rev-vdW-DF2//r2SCAN+rVV10 gives dichlorobis(cyclopentadienyl)hafnium adsorbed on a full inhibitor layer of acetylacetone (enol) (bound by Hacac → C5H7O2* + ½ H2; 2.5 per nm²) on bare Ru(0001) (1.57 nm² cell) (remark: not checked against measurements) an adsorption energy for molecular (undissociated) adsorption, negative if favorable of -0.84 eV.

r2SCAN+rVV10 gives tricarbonyl(2,3-dimethylbutadiene)ruthenium adsorbed on a full inhibitor layer of trimethoxy(propyl)silane (bound by Si(nPr)(OMe)3 + H* → SiC5H13O2* + CH4O; 2.8 per nm²) on amorphous SiO₂ with 4.1×10¹⁴ OH/cm² (1.45 nm² cell) (remark: not checked against measurements; one patch of a glass that a learned potential made; the slab has a lower form) an adsorption energy for molecular (undissociated) adsorption, negative if favorable of -0.60 eV.

rev-vdW-DF2//r2SCAN+rVV10 predicts that MoCl5 adsorbed on a full inhibitor layer of CF3C2H4SH (bound by CF3C2H4SH + OH* → C3H4SF3* + H2O; 2.7 per nm²) on amorphous Al2O3 with 7.2 OH per nm² (1.11 nm² cell) (remark: not checked against measurements; one patch of a glass that a learned potential made; the slab has a lower form) has an adsorption energy for molecular (undissociated) adsorption, negative if favorable of -1.67 eV.

optB88-vdW//r2SCAN+rVV10 predicts that HfCl4 adsorbed on a full inhibitor layer of butyltrihydroxysilane (bound by Si(nBu)(OH)3 + NH2* → SiC4H11O3* + NH3; 3.4 per nm²), less one molecule per cell, on amorphous Si₃N₄ with surface densities of 4.3 NH₂ and 4.3 NH per nm² (1.16 nm² cell) (remark: not checked against measurements; one patch of a glass that a learned potential made; the reference layer relaxed to a lower form; the slab has a lower form) has an adsorption energy for molecular (undissociated) adsorption, negative if favorable of -1.74 eV.

rev-vdW-DF2//r2SCAN+rVV10 predicts that tricarbonyl(trimethylenemethane)ruthenium adsorbed on a full inhibitor layer of benzenethiol (bound by PhSH → C6H5S* + ½ H2; 5.4 per nm²) on Cu (111), bare (1.48 nm² cell) (remark: not checked against measurements) has an adsorption energy for molecular (undissociated) adsorption, negative if favorable of -0.37 eV.

rev-vdW-DF2//r2SCAN+rVV10 predicts that methoxo(methyl)bis(methylcyclopentadienyl)hafnium adsorbed on a full inhibitor layer of 3-hexyne (bound by hexyne → C6H9* + ½ H2; 3.4 per nm²), less one molecule per cell, on W (110), bare (1.48 nm² cell) (remark: not checked against measurements) has an adsorption energy for molecular (undissociated) adsorption, negative if favorable of -0.83 eV.

rev-vdW-DF2//r2SCAN+rVV10 gives tetrakis(dimethylamido)molybdenum adsorbed on a full inhibitor layer of aniline (bound by aniline → C6H6N* + ½ H2; 2.6 per nm²), less one molecule per cell, on bare Mo(110) (1.54 nm² cell) (remark: not checked against measurements; its electronic state is in doubt) an adsorption energy for molecular (undissociated) adsorption, negative if favorable of -0.84 eV.

rev-vdW-DF2//r2SCAN+rVV10 predicts that tricarbonyl(trimethylenemethane)ruthenium adsorbed on a full inhibitor layer of benzotriazole (bound by benzotriazole → C6H4N3* + ½ H2; 5.0 per nm²) on bare TiN(100) slab (1.78 nm² cell) (remark: not checked against measurements) has an adsorption energy for molecular (undissociated) adsorption, negative if favorable of -0.31 eV.

optB88-vdW//r2SCAN+rVV10 predicts that SiH4 adsorbed on H/Si(110) (1 H on each first-layer Si) (1.25 nm² cell) (remark: not checked against measurements) has an adsorption energy for molecular (undissociated) adsorption, negative if favorable of -0.21 eV.

ωB97M-V//r2SCAN+rVV10 predicts that benzotriazole adsorbed on amorphous HfO₂ with 6.7×10¹⁴ OH/cm² (1.19 nm² cell) (remark: not checked against measurements; one patch of a glass that a learned potential made) has an adsorption energy for molecular (undissociated) adsorption, negative if favorable of -1.63 eV.

HSE06-D3(BJ)//r2SCAN+rVV10 predicts that tricarbonyl(trimethylenemethane)ruthenium adsorbed on a full inhibitor layer of butanethiol (bound by BuSH + OH* → C4H9S* + H2O; 5.2 per nm²) on amorphous InGaZnO₄ with 6.9×10¹⁴ OH/cm² (1.16 nm² cell) (remark: not checked against measurements; one patch of a glass that a learned potential made; the slab has a lower form) has an adsorption energy for molecular (undissociated) adsorption, negative if favorable of -0.53 eV.

optB88-vdW//r2SCAN+rVV10 gives aniline adsorbed on hydroxylated monoclinic ZrO2(-111), with 4.5 bridging OH per nm² (1.33 nm² cell) (remark: not checked against measurements; includes a rearrangement of the surface) an adsorption energy for molecular (undissociated) adsorption, negative if favorable of -1.65 eV.